First-principles data

- an O vacancy near the interface of HfO2/SiO2 on Si(001), 0.3 Å into the Si from interface 1, the upper (001) face of Si against SiO2, total charge 0, reaction: Si-Si + NH3 → Si-NH2 + H-Si: HSE06 hybrid DFT (remark: one path at one site in one model; the molecule starts bonded to another atom; not checked against measurements) relative energy of the initial state (zero: separated neutral site and NH3 gas molecule) -1.68 eV